DFT results

[transition-state theory on r2SCAN+rVV10] amorphous SiO2 with 4.1 OH per 100 Å² of surface, reaction C2H5O* + H2O → EtOH + OH* at a full inhibitor layer of ethanol (bound by EtOH + OH* → C2H5O* + H2O; 3.4 per nm²), 10 Pa gas pressure, 1.45 nm² cell (remark: this method missed its lab check on layers' densities and losses; a lower path may exist; one patch of a glass that a learned potential made; the slab has a lower form): lg(r_net / s⁻¹) per site, competing pathways excluded, T = 150 °C = -10.5, lg(r_net / s⁻¹) per site, competing pathways excluded, T = 250 °C = -8.3, lg(r_net / s⁻¹) per site, competing pathways excluded, T = 350 °C = -6.9, lg(r_net / s⁻¹) per site, competing pathways excluded, T = 450 °C = -5.8